Calculated properties

At the DD-r²SCAN + one-dimensional multiphonon theory with HSE06 coupling level, Y(Al)-V(Al) in wurtzite AlN (total spin moment of 2 μB in the -1 charge state and 1 μB in the -2 charge state, with a metastable structure in the -1 charge state) (remark: the carrier changes its orbital on the way; from an extrapolated curve; other routes probably dominate; such values missed their lab check badly, and real capture can be far faster) shows a direct multiphonon capture cross-section at 300 K (hole capture at charge -2) of 6.8e-22 cm². According to rev-vdW-DF2, the reaction CH2CO* → CH2C* + O* on Ru(0001) (remark: this method missed its lab check) has an activation barrier from the adsorbed reactant of 1.00 eV and an energy of the transition state relative to the gas-phase reactant of -1.09 eV.